1. Mg<sub>2</sub>Cd<sub>2</sub>Te<sub>3</sub>Se (C2, No. 5), V<sub>Mg</sub>: r2SCAN+rVV10 with HSE06 band edges (remark: further charges may be stable) zero-phonon line for electron capture in charge state -1 1.10 eV, relaxation energy for electron capture in charge state -1 0.41 eV, ⟨ħω⟩ (e⁻ capture, initial q = -1) 16 meV, lower bound on the electron–phonon coupling strength (Huang–Rhys S) for electron capture at defect charge -1 26.0, classical nonradiative multiphonon (NMP) barrier for electron capture in charge state -1 0.29 eV, photoluminescence peak energy for radiative recombination of a conduction-band electron with the defect in charge state -1 0.69 eV
2. Gd0.25Dy0.75VO3 (Pnma), random alloy: r2SCAN+U cell volume per atom 11.3 Å³ per atom
3. Ba2ErCu4O8(1 1 0) surface (Cmmm), terminated by CuO over O: DFT (r2SCAN) E<sub>vac</sub> − E<sub>F</sub> 4.66 eV
4. MgCdTe<sub>2</sub> (P-4m2, No. 115): r2SCAN+rVV10 calculated energy band gap 2.01 eV
5. YbPdGa(100) slab (Pnma, No. 62), top layer Ga, then Pd: DFT (r2SCAN) E<sub>vac</sub> − E<sub>F</sub> 4.37 eV
6. Sr2BN2F (Pnma), Li on Sr's site, site 4c at 0.18 0.25 0.52: r2SCAN with HSE06 band edges (remark: further charges may be stable) emission linewidth at 300 K for electron capture by the 0 charge state 0.50 eV
7. Ca<sub>5</sub>Rh<sub>2</sub>(001) slab (C2/c, No. 15), top layer Ca, then CaRh: DFT (r2SCAN) E<sub>vac</sub> − E<sub>F</sub> 2.68 eV
8. RbSn<sub>2</sub>Br<sub>5</sub>(001) slab (I4/mcm, No. 140), top layer a half layer of Sn<sub>2</sub>Br, then 2 Br, from the bulk band edges: r2SCAN+rVV10 E<sub>vac</sub> − E<sub>CBM</sub> 3.53 eV
9. 3C-SiC (F-43m), K on Si's site: r2SCAN with HSE06 band edges unpaired electron number in the q = 0 state 3, unpaired electron number in the q = -1 state 2
10. Sc<sub>5</sub>Ga<sub>3</sub>(11-22) slab (P6<sub>3</sub>/mcm, No. 193), top layer Ga, then 2 Sc: DFT (r2SCAN) surface formation energy 1.27 J/m^2
11. SrFe(AsO<sub>4</sub>)<sub>2</sub>(100) slab (C2/m, No. 12), top layer O, then O and As: r2SCAN+U vertical relaxation of surface oxygen (negative towards the centre of the slab) 0.62 Å
12. LiBO2 (I-42d), Cl on O's site: r2SCAN with HSE06 band edges zero-phonon transition energy for hole capture by the q = -1 defect 6.58 eV, d<sub>FC</sub> (hole capture, initial charge state -1) 3.28 eV, mean phonon energy ħω for hole capture at q = -1 96 meV, lower-bound Huang-Rhys factor for capture of a hole by the defect with charge -1 34.2, classical hole capture barrier from the configuration coordinate diagram (initial charge -1) 0.83 eV, peak photon energy emitted if hole capture by the -1 charge state is radiative 3.30 eV
13. La<sub>2</sub>AgP<sub>2</sub>O(20-1) slab (C2/m, No. 12), top layer La, then P, from the bulk band edges: DFT (r2SCAN) E<sub>vac</sub> − E<sub>VBM</sub> 3.97 eV
14. MoTeO<sub>6</sub> (R-3, No. 148), Tb<sub>Mo</sub>, host decomposition products as atomic reservoirs: r2SCAN with HSE06 band edges formation energy (E<sub>F</sub> = E<sub>g</sub>/2) 5.08 eV
15. GaAs, nearest-neighbor N<sub>As</sub>–Li<sub>i</sub> pair: hybrid DFT (HSE06) (remark: the host may rearrange around N_As–Li_i(-1); shallow levels aren't counted) lowest charge at which the defect is stable -1 e
16. AlN, nearest-neighbor Ca<sub>Al</sub>–Ge<sub>Al</sub> pair: hybrid DFT (HSE06) net spin moment at charge +2 2 μB, net spin moment at charge +1 1 μB, net spin moment at charge 0 0 μB, net spin moment at charge -2 0 μB